Calculated properties

Task: estimate the optB86b-vdW on r2SCAN geometries result for Ta migration by the vacancy mechanism in NbSi2 (P6222) (on Nb's site, paired with a vacancy of Nb) (remark: not checked against measurements).
Answer: solute–vacancy binding energy (positive = attractive) 0.00 eV

Q: What does HSE06 on r2SCAN+rVV10 geometries give for a freestanding HfO2 membrane with (112) faces and 8 cation layers, derived from the tetragonal P42/nmc polymorph (hkl for a 3.6 × 3.6 × 5.2 Å cell, 1 O_ads (peroxo) per 36 Å² cell per side) (remark: not checked against measurements; the k-mesh can miss a band edge)?
A: The E_vac − E_CBM(bulk) averaged over both faces is 2.07 eV.

Q: What does r2SCAN give for amorphous Ru50Zr50 with one added Zn atom (largest interstitial voids as initial sites, relaxed, arithmetic mean over sites) (remark: a learned potential made the glass)?
A: The QB(Zn) at the TS of the lowest-Ea hop is -0.50 e, the VB(Zn) at the TS of the lowest-Ea hop is 16.5 Å^3, the atomic magnetic moment of Zn at the saddle of the minimum-barrier hop is 0 Bohr magnetons and the distance between Zn and the closest neighboring atom at the saddle point of the lowest-barrier jump is 2.47 Å.

Q: What does r2SCAN+rVV10 give for a C atom (bonded to 2 H and 2 C) of intact adsorbed Si(nPr)Cl3 on (-111)-oriented monoclinic ZrO2 after surface hydroxylation (4.5 × 10¹⁴ OH/cm² in bridging sites) (at a coverage of 0.75/nm²) (remark: partly dissociated, with a bond stretched by over 18%; at best metastable, as a reacted form is lower; a bond of the surface opens)?
A: The shortest C–H bond length is 1.09 Å, the longest C–H bond length is 1.10 Å, the carbon–carbon bond length is 1.52 Å and the height relative to the topmost heavy atom of the surface before adsorption is 3.7 Å.

Q: What does PBEsol give for Ta diffusion along the Σ5(210)[001] STGB in fcc Cu (remark: the same calculation in r2SCAN missed its lab check)?
A: The energy penalty for substitutional occupancy by Ta relative to its most stable state there is 0.03 eV, the energy of the Ta–vacancy pair on the Cu lattice sites above the Ta ground-state configuration there is 0.00 eV and the interstitial or interstitialcy Ta defect energy, with the most stable Ta state there as zero is 0.08 eV.

Task: estimate the RPBE//r2SCAN+rVV10 result for the reaction In(CH3)3(g) → In(CH3)2* + CH3* (dissociative adsorption) at two atoms of one trimer (bare As and bare As) on clean InAs(111)B-2×2 (1.92 nm² cell) (remark: not checked against measurements).
Answer: E_ads before reaction (negative = bound) 0.29 eV and energy of reaction from isolated reactants to product, at the best site identified -0.14 eV

Q: What does HSE06 give for interstitial N in bixbyite In2O3 (Ia-3) (charge +2, spin 1/2, about C1 symmetry, nucleus: In with 5 O at 2.08 to 2.20 Å, 3.49 Å from the atom with the most spin) (remark: the isotropic part lacks core polarization)?
A: The indium-115 isotropic HFC constant is 8.91 MHz and the anisotropic ¹¹⁵In hyperfine interaction constant b (A∥ = a + 2b) is 1.60 MHz.

Task: estimate the HSE06 result for Ge at the Te position in CdMg3Te4 (P-43m) (ordered phase of the alloy) (remark: a further charge may be stable).
Answer: highest stable defect charge state 4 e and q_min (lowest stable charge state) -2 e

Q: What does r2SCAN + one-dimensional multiphonon theory with HSE06 coupling give for an Ir substitutional in silicon (Si) (total spin moment of 1 μB in the 0 charge state and 0 μB in the -1 charge state) (remark: one charge would lose its carrier to a band; such values missed their lab check badly, and real capture can be far faster)?
A: The direct multiphonon electron capture cross-section at 300 K, charge state 0 is 2.5e-16 cm².

Task: estimate the r2SCAN+rVV10 result for the band of the bend of OH bonded to Si (mixed with the Si-O stretch of OH bonded to Si; motion of the slab's own bonds; the lower in wavenumber of 2 such; 4 modes per cell) at the reacting site after the step O-H* + HfCp2Cl2 → O-Hf(C5H5)2Cl* + HCl on α-cristobalite SiO2(101) surface with 4.9 single silanol groups per nm² (A_cell = 1.6 nm²) (remark: such values missed their lab check in r2SCAN+rVV10; the product may have lower forms).
Answer: ω_harm (lowest mode of the band) 878 cm⁻¹, harmonic wave number of the uppermost mode in the band 907 cm⁻¹, harmonic IR band position for out-of-plane polarization 901 cm⁻¹ and infrared absorption wavenumber (harmonic approx., in-plane field) 886 cm⁻¹

Q: What does HSE06 on r2SCAN+rVV10 geometries give for monoclinic (P21/c) HfO2 with N on 1.56% of the anion sites and H on 1.56% of the anion sites (stress-free, Hf32O62NH cell) (remark: not checked against measurements)?
A: The energy above the polar orthorhombic phase (Pca2_1) is -77.5 meV per formula unit.

Q: What does HSE06 ΔSCF on r2SCAN+rVV10 geometries give for a surface Zn atom (bonded to 4 O; 1.3 Å below the adsorbate-free surface's top heavy atom) beside intact adsorbed iPrOH on hydroxylated wurtzite ZnO(0001), with 5.6 bridging OH per nm² (coverage 0.92 per nm²) (remark: the slab has an unscreened polarization field; the slab's own field lowers the top's lines by roughly 0.2 eV against the substrate's; at best metastable, as a reacted form is lower; a bond of the surface opens)?
A: The Zn 2p3/2 CLS relative to the substrate component is 0.74 eV.